We ran r2SCAN + SOC on BaNbO2N (P4mm) and found that its r2SCAN gap with the coupling is 1.81 eV. Experiment gives BaNbO2N (perovskite, Pm-3m) a band gap of 1.7 eV.
When K2ZnSe2 (Ibam) is calculated with r2SCAN+rVV10, the distance to the next valence band is 0.00 eV.
When BiLaO$_4$ (I4$_1$/a) is calculated with r²SCAN (remark: elastically unstable), the elastic constant (C16) is -40.1 GPa.
When AuAgCa (Pnma) is calculated with r²SCAN, the states at the Fermi level per eV per atom of its element (Ca 3d) is 0.32, the states at the Fermi level per eV per atom of its element (Ag 4d) is 0.029 and the states at the Fermi level per eV per atom of its element (Au 5d) is 0.037.